r²SCAN+rVV10//rev-vdW-DF2 gives the reaction Mo(CH2CHCH2)Cp(CO)2* → Mo(CH2CHCH2)(CO)2* + (Cp)* on Mo(321) precovered with 10.8 H per nm² (1.67 nm² cell) (remark: the same calculation in rev-vdW-DF2 missed its lab check on clean surfaces' barriers; an adsorbate's ring lies on the surface, and has nearly left its metal; the barrier may be too high, as the path starts above the reactants' lowest state) an activation barrier from the adsorbed reactant of 0.49 eV.

PBEsol on HSE06 geometries gives As on Ga's site next to Sn on Ga's site in zinc-blende GaAs (space group F-43m) (charge 0, spin 1/2, about Cs symmetry, nucleus: As with 3 Ga at 2.44 to 2.45 Å and 1 As at 2.51 Å, 2.51 Å from the atom with the most spin) a quadrupole coupling eQVzz/h of ⁷⁵As of 56.0 MHz and a net spin on the atom (in its Voronoi cell) of 0.074 electrons.

HSE06-D3(BJ)//r²SCAN+rVV10 with a ωB97M-V cluster correction gives the etch step (*Si)(*SiH)2SiI + HI(g) → (*Si)(*SiH)SiI2 + *SiH2 (HI breaking the Si-Si chain bond) on Si(110) surface with each topmost Si atom bonded to one H atom (1.25 nm² cell) (remark: not checked against measurements) an adsorption energy before reaction (negative if bound) of -0.23 eV and a reaction energy (from the separated reactants to the product) of 1.73 eV.

transition-state theory on ωB97M-V//r²SCAN+rVV10 gives the reaction S-H* + SiH3(NiPr2) → S-SiH3* + HNiPr2 (first ligand exchange) on Ge(100)-(2×1) with each dimer carrying SH on one atom and H on the other, SH always on the same side of the row (1.28 nm² cell) (remark: r2SCAN+rVV10 missed its lab check on barriers) a log10 of the rate constant of crossing the barrier in s⁻¹ (from the adsorbed state, 100 °C) of 5.7, a log10 of the rate constant of crossing the barrier in s⁻¹ (from the adsorbed state, 200 °C) of 7.1, a log10 of the rate constant of crossing the barrier in s⁻¹ (from the adsorbed state, 300 °C) of 7.9 and a log10 of the rate constant of crossing the barrier in s⁻¹ (from the adsorbed state, 400 °C) of 8.5.

ωB97X-D3(BJ) gives gaseous BCl2(NiPr2)⁺ (doublet, cation of: dichloro(diisopropylamino)borane) a zero-point energy of 5.527 eV.

DD-RSH-CAM predicts that Pd_Ge in α-germanium(II) selenide (remark: a further charge may be stable) has a highest stable charge of 0.00 e and a lowest stable charge of -2 e.

RPBE//r²SCAN+rVV10 gives the reaction O-H* + ZnEt2 → O-ZnEt* + C2H6 (first ligand exchange) on OH-covered a-Al2O3 with 7.2 OH nm⁻² (1.11 nm² cell) (remark: r2SCAN+rVV10 missed its lab check on barriers; one patch of a glass that a learned potential made) an activation barrier (from the adsorbed state) of 0.27 eV, a transition-state energy (relative to the separated reactants) of 0.72 eV, a reverse barrier (from the adsorbed products) of 1.66 eV and an overall barrier (largest rise from any state to a later one, desorption included) of 0.72 eV.

HSE06 predicts that Ag on Si's site in 4H-SiC (space group P63mc) (4H polytype, hexagonal (h) Si site, charge -1, 2 unpaired electrons) (remark: rough, as its electronic state depends on the k-points; the force constants are rough) has an on-site force constant of Ag (softest direction) of 10.2 eV/Å², an on-site force constant of Ag (intermediate direction) of 11.5 eV/Å² and an on-site force constant of Ag (stiffest direction) of 14.4 eV/Å².

r²SCAN ΔSCF on HSE06 geometries gives a Ga atom (bonded to 1 O at 1.85 Å and 2 As at 2.35 to 2.40 Å; 0.0 Å from the defect's centre; 1.1 Å into the GaAs from the interface) at a Ga dangling bond (backed by two As and one O) (charge +1; 1.1 Å into the GaAs from the interface) in a stack of Al2O3 on GaAs(001) with Ga termination (remark: atoms' shifts narrowly missed their lab check; one small model of the interface) a core-level Ga 2p binding-energy shift (relative to the mean line inside the GaAs without the defect) of 0.90 eV.

PBE0-D3(BJ)/SMD//B3LYP-D4 gives the NH3-promoted aqueous-phase hydrolysis of the Si-Ge linkage in the Si(GeH3)3-GeH3 cluster representing SiGe (3 further explicit waters, etchant at 1 mol/L, associative path) (remark: this method missed its lab check; ωB97M-V's barriers for Ge and SiGe are far above those from measured etch rates) a Gibbs energy barrier at 25 °C (largest rise from the reactants or any minimum reached first) of 88.3 kJ/mol and a log10 of the Eyring rate per bond in s⁻¹ (25 °C, 1 mol/L of etchant) of -2.7.

rev-vdW-DF2 gives Pt/m-HfO2(-111) (single adatom, clean surface) (remark: the same calculation in r2SCAN+rVV10 missed its lab check on metal adatoms; the adatom is metastable, as it's lower once it enters or rearranges the surface) an adsorption energy from the free atom (negative if bound) of -3.012 eV.

DD-PBE0 on HSE06 geometries gives Co_La in hexagonal lanthanum sesquioxide (charge 0, spin 2, about Cs symmetry, nucleus: La with 7 O at 2.36 to 2.73 Å, 3.96 Å from the atom with the most spin, mean of 2 alike) a net spin on the atom (in its Voronoi cell) of 0.005 electrons.

rev-vdW-DF2 predicts that an ordered monolayer of the carboxylic acid C5H10O2 (R-COOH → RCOO* + ½ H2, R = butyl) on unmodified niobium (110) (3.72 molecules per nm², 2 per cell) (remark: this kind of calculation missed its lab check; such changes were mostly too negative; a carboxylate has bent over, and binds through its carbon too) has a change in work function on coating of -1.03 eV.

HSE06 predicts that K_Al in AlGa7As8 (space group #216) (an ordered alloy, with the pure elements as reservoirs) (remark: not converged with the cell's size; not checked against measurements) has a formation energy with Fermi level at valence band top (charge 0) of 3.93 eV.

PW6B95-D3(BJ)//ωB97X-D3(BJ) predicts that WO2Cl2(g) + HN(CH3)2(g) → WO2(N(CH3)2)Cl(g) + HCl(g) (remark: the same calculation in ωB97M-V missed its lab check on activation energies) has an activation enthalpy at 298 K (from separated reactants, singlet path) of 40.4 kJ/mol.

RPBE predicts that Al on B's site next to C on B's site in h-BN (space group P63/mmc) (at the measured lattice, charge -1, C1 symmetry, local vibrational mode: the only one) (remark: the defect's name may not fit its relaxed structure; may lie within the host's longitudinal optical band) has a harmonic wavenumber of 1540 cm-1.

r2SCAN predicts that polar orthorhombic (Pca21) ZrO2 with Al on 3.12% of the cation sites and Cl on 1.56% of the anion sites (stress-free, one quasi-random Zr31AlO63Cl cell, uniform polarization reversal through the tetragonal structure) (remark: not checked against measurements) has a switching barrier of 33.0 meV per formula unit, an energy of the reversed state relative to the start, with the dopants left in place of 24.9 meV per formula unit and a spontaneous polarization (half the charge switched along c) of 42.7 μC/cm².

r2SCAN predicts that planar-constrained hexagonal h-AlN with 8.33% of the cations replaced by B and 8.33% by La (stress-free, one quasi-random Al40B4La4N48 cell) (remark: not checked against measurements) has an energy relative to the wurtzite phase of 304.9 meV per formula unit.

r2SCAN gives the metal atom (of those within 4 Å) whose 1s level changes most at an O vacancy (charge +2) in amorphous In-Ga-Zn oxide (In:Ga:Zn = 1:2:1) (remark: such values missed their lab check; a learned potential made the glass; some sites include a lasting rearrangement of the glass) a size of the quadrupole coupling C_Q of ⁶⁷Zn (mean over 12 sites where that is Zn) of 43.2 MHz, a size of the quadrupole coupling C_Q of ⁶⁷Zn (lowest of 12 sites where that is Zn) of 22.0 MHz, a size of the quadrupole coupling C_Q of ⁶⁷Zn (highest of 12 sites where that is Zn) of 60.6 MHz, a scatter (1σ) of the size of the quadrupole coupling C_Q of ⁶⁷Zn (over 12 sites where that is Zn) of 12.5 MHz, a size of the quadrupole coupling C_Q of ⁶⁷Zn (mean over the 6 sites where it's bonded to 3 O) of 52.7 MHz and a size of the quadrupole coupling C_Q of ⁶⁷Zn (mean over the 6 sites where it's bonded to 4 O) of 33.7 MHz.

r²SCAN+rVV10 predicts that a surface O atom (bonded to H and 2 Zr; 0.1 Å below the adsorbate-free surface's top heavy atom) beside reacted MeOH (split into CH3O (on Zr) and H (on O)) on bare, unpassivated (001) surface of the monoclinic polymorph of ZrO2 (coverage 0.93 per nm²) (remark: the surface is metastable, as it has a lower form; other products may be lower) has a bond length O-H of 0.97 Å, a shortest bond length O-Zr of 2.16 Å and a longest bond length O-Zr of 2.44 Å.

PBEsol predicts that the band of the skeletal bend at CH bonded to two C and Ru (mixed with the antisymmetric Ru-C stretch of CH bonded to two C and Ru; the lower in wavenumber of 2 such; one mode per cell) at the reacting site before the step O-Ru(EtCp)* + N2H4 → O-Ru(NHNH2)* + EtCpH (earlier: Ru(EtCp)(dmpd) binds at O-H and loses dmpd as Hdmpd; dmpd = 2,4-dimethylpentadienyl) on α-cristobalite SiO2(101) with 4.9 single silanols per nm² (1.6 nm² cell) (remark: such values missed their lab check in r2SCAN+rVV10; another conformer than in r2SCAN+rVV10) has a harmonic wavenumber of 563 cm-1.

LAK on r²SCAN geometries predicts that a Ga atom (bonded to 4 O; 2.70 Å from the defect) at an O vacancy (charge +2; the missing O was bonded to 4 Ga; nearest metals Ga at 2.1 Å, Ga at 2.3 Å, Ga at 2.4 Å, Ga at 2.7 Å and Ga at 3.1 Å) in amorphous In-Ga-O with In:Ga = 1:5 (remark: such values missed their lab check; a learned potential made the glass; includes a lasting rearrangement of the glass) has a quadrupole coupling C_Q of ⁷¹Ga of -15.0 MHz.

r2SCAN gives an In atom (bonded to 4 O at 2.01 to 2.15 Å) in amorphous In-Zn-O with In:Zn = 5:1 (defect-free, quenched sample 3) (remark: such values missed their lab check, which had only other elements; a learned potential made the glass) a quadrupole coupling C_Q of ¹¹⁵In of -378 MHz and a field-gradient asymmetry η of 0.87.

RPBE on rescaled r²SCAN geometries predicts that a suspended (110)-oriented film, 2.29 nm in thickness, of PtAl2 (platinum dialuminide) (space group #225) (11 atomic layers) (remark: this method missed its lab check on elements' work functions) has a work function of 4.40 eV.

LAK ΔSCF on r²SCAN geometries predicts that an In atom (with a share of the trapped electrons; neighbours O at 2.23, 2.27, 2.32, 2.35 and 2.39 Å; nearest metal In at 2.86 Å; 1.78 Å from the defect) at an O vacancy with one H 3.2 Å away (charge -1; as H on metal; the missing O was bonded to 4 In; the metals nearest to the vacant site are In at 1.8 Å, In at 1.8 Å, In at 2.4 Å, In at 3.8 Å and In at 3.8 Å) in amorphous In-Ga-O with In:Ga = 3:1 (remark: not checked against measurements; a learned potential made the glass; metals trap two of the electrons, and in HSE06 such forms are almost never as stable as charge +1; without the cell's charged background, about 0.2 eV higher per unit of positive charge) has a core-level In 3d binding-energy shift (relative to its element's mean in the defect-free film) of -0.17 eV.

PBEsol ΔSCF on r²SCAN+rVV10 geometries predicts that a surface Si atom (bonded to 4 Ni and Si, and to O of the adsorbate; 0.1 Å above the adsorbate-free surface's top heavy atom; one of 2 alike) beside intact adsorbed Ti(OiPr)4 on pristine NiSi(010) in the Pnma setting with b as the smallest lattice parameter (coverage 0.44 per nm²) (remark: its lab check passed, but had no case like this; the thin slab distorts; the surface is metastable, as it has a lower form; partly dissociated, with a bond stretched by over 18%) has a core-level Si 2p3/2 binding energy (from the Fermi level, calibrated to one measured line) of 100.13 eV and a core-level Si 2p3/2 binding-energy shift (relative to the substrate's own line) of 0.37 eV.

rev-vdW-DF2 predicts that Al(CH3)3 adsorbed on Ru(0001) with an F precoverage of 11.8 nm⁻² (1.02 nm² cell) (remark: it may split as it lands) has a shortest bond from adsorbate C to surface Ru of 2.19 Å, a longest Al-C bond length within the adsorbate of 2.12 Å and a longest Al-H bond length within the adsorbate of 2.02 Å.

HSE06 on r²SCAN geometries gives an O atom (bonded to 4 In at 2.08 to 2.22 Å) in amorphous In-Zn-O with In:Zn = 2:1 (defect-free, quenched sample 6) (remark: such values missed their lab check; a learned potential made the glass) a quadrupole coupling C_Q of ¹⁷O of 1.78 MHz.

DD-RSH-CAM predicts that Ba_In in Al3InP4 (space group #215) (an ordered alloy) (remark: this method missed its lab check on levels) has a zero phonon line (electron capture at charge 0) of 1.43 eV, a relaxation energy (electron capture at charge 0) of 0.21 eV, a mean phonon energy (electron capture at charge 0) of 34 meV, a classical barrier to nonradiative capture (electron capture at charge 0) of 1.74 eV, an emission peak if radiative (electron capture at charge 0) of 1.22 eV and an emission width at 300 K (electron capture at charge 0) of 0.26 eV.

r²SCAN+rVV10//rev-vdW-DF2 predicts that decomposition of adsorbed CHCHCCHCCH to adsorbed CHCCHCCH and adsorbed CH on the Ir(100) surface (remark: the same calculation in rev-vdW-DF2 missed its lab check) has an activation barrier from the adsorbed reactant of 1.04 eV.

RPBE predicts that boron at the Σ13 (431)[-111] symmetric tilt boundary of body-centered cubic W (one solute atom per 1.02 nm²) (remark: only its sign in r2SCAN was checked against measurements) has a Rice-Wang change in the work of separation per solute atom (negative if embrittling) (solute at its most stable site on either fracture surface) of 0.57 eV.

HSE06-D3(BJ)//r²SCAN+rVV10 predicts that the etch step *Ta + *OH + HI(g) → *Ta-I + H2O(g) (HI turning OH into H2O) on a-Ta2O5 with 4.7 surface OH sites per nm² (at a site with one Ta that starts bonded to O at 1.86, O at 1.90, O at 1.93, O at 1.97, O at 2.16 and O at 2.17 Å, 1.27 nm² cell) (remark: not checked against measurements; a higher saddle may lie on the way; one patch of a glass that a learned potential made; the saddle covers only a later part of the step; the surface is metastable, as it has a lower form) has an activation barrier (from the start of the path) of 0.43 eV and a transition-state energy (relative to the separated reactants) of -0.53 eV.